DFT (PBEsol) gives a (11-20) slab of CaZnSi (space group P6_3/mmc, no. 194) (8.4 Å film) a surface energy per unit area of 1.2 J/m^2.